First-principles data

## O vacancy–N complex in the interface region of Al₂O₃ on the Ga-terminated (001) surface of GaAs, 0.1 Å into the amorphous Al2O3 from interface 1, the upper cation-terminated (001) face of GaAs against Al2O3
DFT-r2SCAN results
remark: one site in one model; one charge is only metastable; the same calculation in HSE06 missed its lab check
Fermi level position above the GaAs VBM where the stable charge state changes between 0 and -1: -0.09 eV